Calculated properties

formula; symmetry; case; method; result
trigonal Zr3SSe3Te2; P3m1; (0001) in-plane biaxial strain of +1.2%; SCAN; calculated band gap 0.00 eV
hexagonal CrV2WN4; P-6m2; uniaxial [0001] strain of -1.5%; PET-OMat-S (machine-learned potential); "energy relative to the unstrained cell 4.582 meV/atom; uniaxial stress, positive in tension -11.16 GPa"